r²SCAN with a full core hole run on amorphous In-Ga oxide (In:Ga = 1:5), O atom (neighbours Ga at 1.84 Å (which has 4 O), Ga at 1.90 Å (5 O), Ga at 2.00 Å (5 O)), defect-free, quenched sample 2, 1 eV broadening, energy scale calibrated to ZnO's measured peak (remark: such values missed their lab check; a learned potential made the glass) finished: onset energy of the oxygen K-edge NEXAFS spectrum at the 0.25 Mb level = 532.90 eV, centroid energy of the O K-edge absorption spectrum between 528 and 548 eV = 538.85 eV, oxygen K-edge absorption peak energy (1st of 2 peaks) = 534.8 eV, O K-edge photoabsorption peak location (no. 2 of 2) = 537.9 eV
r²SCAN with a full core hole run on amorphous InGaZnO4 with a low mass density of 5.53 g cm⁻³, O atom (neighbours Ga at 1.82 Å (which has 4 O), Ga at 1.84 Å (4 O), Zn at 1.97 Å (3 O); 2.66 Å from the defect) at an O vacancy (charge 0; the missing O was bonded to 2 Ga and 2 Zn; nearest metals Ga at 1.2 Å, Zn at 1.8 Å, Zn at 1.9 Å, Ga at 2.6 Å and Ga at 2.9 Å), convolved with a 1 eV broadening function, energies calibrated on the observed peak of ZnO (remark: such values missed their lab check; a learned potential made the glass) finished: onset energy of the oxygen K-edge NEXAFS spectrum at the 0.25 Mb level = 532.77 eV, centroid energy of the O K-edge absorption spectrum between 528 and 548 eV = 538.73 eV, oxygen K-edge absorption peak energy (1st of 2 peaks) = 534.5 eV, O K-edge photoabsorption peak location (no. 2 of 2) = 537.4 eV
r²SCAN with a full core hole run on a-In-Zn-O (cation ratio In:Zn = 1:2), O atom (of a hydroxyl; neighbours Zn at 1.88 Å (which has 4 O), In at 2.13 Å (5 O); H at 1.016 Å; 1.02 Å from the defect) at interstitial H (charge +1; as a hydroxyl; nearest metals Zn at 2.3 Å, In at 2.7 Å, Zn at 2.8 Å, In at 2.9 Å and Zn at 3.0 Å), convolved with a 1 eV broadening function, energies calibrated on the observed peak of ZnO (remark: such values missed their lab check; a learned potential made the glass; includes a lasting rearrangement of the glass) finished: onset energy of the oxygen K-edge NEXAFS spectrum at the 0.25 Mb level = 532.73 eV, centroid energy of the O K-edge absorption spectrum between 528 and 548 eV = 539.72 eV, oxygen K-edge absorption peak energy (1st of 3 peaks) = 534.3 eV, O K-edge photoabsorption peak location (no. 2 of 3) = 539.1 eV, photon energy at the 3rd of 3 O K-edge absorption maxima = 544.9 eV
LAK with a full core hole on r²SCAN geometries run on a-In-Ga-O (cation ratio In:Ga = 2:1), O atom (neighbours Ga at 1.88 Å (which has 5 O), Ga at 1.98 Å (6 O), In at 2.18 Å (5 O), In at 2.50 Å (4 O); 2.75 Å from the defect) at an O vacancy (charge 0; the missing O was bonded to 4 In; nearest metals In at 1.6 Å, In at 2.2 Å, In at 2.2 Å, In at 2.6 Å and In at 3.6 Å), convolved with a 1 eV broadening function, energies calibrated on the observed peak of ZnO (remark: such values missed their lab check; a learned potential made the glass) finished: onset energy of the oxygen K-edge NEXAFS spectrum at the 0.25 Mb level = 531.66 eV, centroid energy of the O K-edge absorption spectrum between 528 and 548 eV = 538.80 eV, oxygen K-edge absorption peak energy (1st of 3 peaks) = 534.9 eV, O K-edge photoabsorption peak location (no. 2 of 3) = 537.3 eV, photon energy at the 3rd of 3 O K-edge absorption maxima = 541.6 eV
r²SCAN with half a core hole run on amorphous In-Ga-Zn-O (In:Ga:Zn = 2:1:3), O atom (neighbours Zn at 2.04 Å (which has 5 O), In at 2.07 Å (4 O), In at 2.12 Å (5 O), Zn at 2.14 Å (5 O); 2.73 Å from the defect) at an O vacancy (charge 0; the missing O was bonded to 2 In and 1 Zn; nearest metals In at 1.7 Å, In at 2.2 Å, Zn at 2.4 Å, In at 3.0 Å and In at 3.1 Å), convolved with a 1 eV broadening function, energies calibrated on the observed peak of ZnO (remark: such values missed their lab check; a learned potential made the glass) finished: onset energy of the oxygen K-edge NEXAFS spectrum at the 0.25 Mb level = 530.78 eV, centroid energy of the O K-edge absorption spectrum between 528 and 548 eV = 538.50 eV, oxygen K-edge absorption peak energy (1st of 3 peaks) = 533.3 eV, O K-edge photoabsorption peak location (no. 2 of 3) = 535.1 eV, photon energy at the 3rd of 3 O K-edge absorption maxima = 537.6 eV